According to optB88-vdW//rev-vdW-DF2, dissociation of adsorbed AlH(CH$_{3}$)F into Al(CH$_{3}$)F* and H* on Al-terminated RuAl(100) (remark: this method puts whole depositions too far uphill) has a reaction energy (each species adsorbed separately) of 0.77 eV. At the r2SCAN on r2SCAN+rVV10 geometries level, a C atom (in C6H10; bonded to 2 C, and to Si of the surface) of reacted 3-hexyne (inserted into a surface Si-O bond) on SiO$_{2}$ (amorphous, dried, strained and exposed Si, free OH: 1.4/nm²) (0.69 nm⁻² coverage) (remark: one small patch, and a learned potential made the glass; the surface is metastable, as it has a lower form; other products may be lower) shows a Bader charge of C (ground state) of -0.63 e, a Bader charge of C (with the core hole, counting its charge) of -1.47 e and an adsorbate's gain of Bader electrons with the core hole (which overstates the charge transfer) of 0.31.